{"compound": "amorphous SiO2 with a surface OH density of 4.1 nm⁻²", "system": "reaction O-H* + SiH2(NHtBu)2 → O-SiH(NHtBu)2* + H2 (first ligand exchange), 1.45 nm² cell", "method": "r2SCAN+rVV10", "remark": "one patch of a glass that a learned potential made; charges from the smooth valence density", "Bader atomic charge on the reacting O centre at the saddle point [e]": -1.54, "Bader atomic charge on the reacting Si centre at the saddle point [e]": 2.96}